Q: What does r2SCAN give for the (02$\bar{2}$1) LiAsO$_3$ surface (R3c, #161)?
A: The E$_{surf}$ is 0.8 J/m².

Task: estimate the r2SCAN result for the (112) CuMnZr$_4$ surface (I422, #97).
Answer: E$_{surf}$ 1.7 J/m²

Q: What does r2SCAN give for the (011) Al$_4$PbCaO$_8$ surface (Imm2, #44)?
A: The E$_{surf}$ is 1.4 J/m².

Task: estimate the r²SCAN+U result for the (130) Ti$_2$DyNaO$_6$ surface (Imm2, #44).
Answer: E$_{surf}$ 1.1 J/m²

Q: What does r2SCAN give for the (151) surface of MnPt5 (Cmmm)?
A: The E$_{surf}$ is 2.0 J/m².

Q: What does r2SCAN give for the (310) NbHf$_4$ScSi$_4$ surface (P4/m, #83)?
A: The E$_{surf}$ is 2.1 J/m².

Task: estimate the r2SCAN result for the (001) Ti$_2$Cr$_2$LaCa$_3$O$_{12}$ surface (P1, #1).
Answer: E$_{surf}$ 1.3 J/m²

Q: What does r2SCAN give for the (21-31) surface of Mn4Co3 (R-3)?
A: The E$_{surf}$ is 2.2 J/m².